When ScHfIn (space group P4/nmm) is calculated with PET-MAD-S 1.6 (machine-learned potential) (remark: without LO-TO splitting), the highest optical phonon frequency at Γ is 181 cm-1. We ran SevenNet-0 (machine-learned potential) on CrRu₂MoN₄ (space group P3̄m1) (remark: without LO-TO splitting) and found that its highest optical phonon frequency at Γ is 584 cm-1. When Pb₂SnZnTe₄ (space group Pm) is calculated with PET-OMat-S (machine-learned potential) (remark: without LO-TO splitting), the highest optical phonon frequency at Γ is 182 cm-1. We ran PET-OMat-S (machine-learned potential) on Mg4CoSTe4 (space group I-4) (remark: without LO-TO splitting) and found that its highest optical phonon frequency at Γ is 304 cm-1. When Rh₂In₃ (space group P3̄m1) is calculated with PBEsol (remark: without LO-TO splitting), the highest optical phonon frequency at Γ is 200 cm-1. When C6H16Al2Cl4N2 (space group P-1) (at 1.5 GPa) is calculated with r2SCAN+D3(BJ) (remark: without LO-TO splitting), the highest optical phonon frequency at Γ is 3154 cm-1. We ran PBEsol on CuFe₂Si (space group Fm3̄m) (remark: without LO-TO splitting) and found that its highest optical phonon frequency at Γ is 336 cm-1. We ran PBEsol on BaTiH4 (space group R-3m) (remark: without LO-TO splitting) and found that its highest optical phonon frequency at Γ is 1590 cm-1.